Computed values

GeSi<sub>3</sub>(101) surface [#115] | r2SCAN (remark: may be polar) | E<sub>surf</sub> 1.5 J m⁻²
Lu<sub>7</sub>Y<sub>8</sub>MnO<sub>16</sub>(O<sub>2</sub>)<sub>8</sub>(1-11) surface [#1] | r2SCAN | E<sub>surf</sub> 1.1 J m⁻²
InGaTe(101) surface [#109], terminated at a different atomic plane | r2SCAN | E<sub>surf</sub> 0.5 J m⁻²
Ba<sub>8</sub>Ag<sub>7</sub>SnTe<sub>8</sub>F<sub>8</sub>(113) surface [#22] | r²SCAN+rVV10 | E<sub>surf</sub> 0.5 J m⁻²
Nb<sub>4</sub>FeP(001) surface [#124] | r2SCAN | E<sub>surf</sub> 2.3 J m⁻²
K<sub>2</sub>Hg<sub>3</sub>Ge<sub>2</sub>Se<sub>8</sub>(210) surface [#41] | r²SCAN+rVV10 | E<sub>surf</sub> 0.4 J m⁻²
Hg7Zn8SnS16 [P1], (011) surface | r2SCAN | E<sub>surf</sub> 0.3 J m⁻²
BaGe2 [Pnma], (210) surface | r2SCAN | E<sub>surf</sub> 0.5 J m⁻²
Zr6ZnGa [Pm-3], (210) surface | r2SCAN | E<sub>surf</sub> 1.8 J m⁻²
cubic Laves phase HfW<sub>2</sub>(331) surface | r2SCAN | E<sub>surf</sub> 3.4 J m⁻²
Cu<sub>2</sub>HfGa(11-22) surface [#194] | r2SCAN | E<sub>surf</sub> 2.0 J m⁻²
KSr<sub>2</sub>Si<sub>4</sub>O<sub>10</sub>F(110) surface [#2] | r2SCAN | E<sub>surf</sub> 0.8 J m⁻²
CrPd<sub>5</sub>PtTe<sub>2</sub>(001) surface [#107] | r2SCAN | E<sub>surf</sub> 0.4 J m⁻²
Ti<sub>8</sub>C<sub>3</sub>N<sub>2</sub>(01-12) surface [#166] | r2SCAN | E<sub>surf</sub> 2.0 J m⁻²
Ba3MgRu2O9 [P63/mmc], (11-20) surface | r2SCAN | E<sub>surf</sub> 1.1 J m⁻²
Bi<sub>12</sub>CuIn<sub>3</sub>O<sub>28</sub>(201) surface [#5] | r2SCAN (remark: may be polar) | E<sub>surf</sub> 0.7 J m⁻²
face-centered cubic Pb(331) surface | r2SCAN | E<sub>surf</sub> 0.3 J m⁻² [experiment: Pb (fcc, Fm-3m): mean surface energy 0.61 J/m² (value for 0 K)]
hexagonal BaO9Si3Sn(11-20) surface [P-6c2, hexagonal] | r2SCAN | E<sub>surf</sub> 1.6 J m⁻²
La<sub>3</sub>InTe<sub>2</sub>(103) surface [#71] | r2SCAN | E<sub>surf</sub> 0.6 J m⁻²
HoSc2Fe9 [R-3m], (0001) surface | r2SCAN | E<sub>surf</sub> 2.1 J m⁻²
BaCaTe<sub>4</sub>(112) surface [#125], terminated at a different atomic plane | r²SCAN+rVV10 | E<sub>surf</sub> 0.6 J m⁻²
ScSb15Br48 [Cm], (130) surface | r²SCAN+rVV10 (remark: perhaps lowered by a distortion) | E<sub>surf</sub> 0.2 J m⁻²
Ho<sub>2</sub>Nb<sub>3</sub>Si<sub>4</sub>(001) surface [#14] | r2SCAN | E<sub>surf</sub> 2.2 J m⁻²
CePt2Si2 [P4/nmm], (103) surface | r2SCAN | E<sub>surf</sub> 1.4 J m⁻²